Simulation summary

SnSi4C2Ge3 (space group Cm), -2% uniaxial strain along [001] | SevenNet-l3i5 (machine-learned potential) | strain energy per atom: 2.731 meV atom⁻¹ | σ (uniaxial, tension positive): -2.445 GPa
GaScYN<sub>3</sub> (space group I4mm, #107), on the lattice of YScInN3 | PBEsol | calculated minimum direct energy gap: 0.587 eV
α-cristobalite silica, +2% biaxial strain in the (100) plane, other dimensions held | PW91 | strain energy per atom: 1.995 meV atom⁻¹ | ⟨σ<sub>∥</sub>⟩ (tension positive): 1.151 GPa
SiIn (space group P6<sub>3</sub>mc, #186) | PBEsol | mean atomic volume: 25.9 Å^3/atom
HfSSe, sheet | HSE06 (remark: doubtful) | electron affinity: 4.75 eV
Al<sub>2</sub>PtCo (space group P4/mmm, #123) | PBE | mean atomic volume: 13.2 Å^3/atom
delafossite copper indium oxide, +2% biaxial strain in the (0001) plane | AM05+U | calculated band gap: 0.45 eV
YScInN3 (space group P3m1) | PET-MAD-S 1.6 (machine-learned potential) | bulk elastic modulus: 173 GPa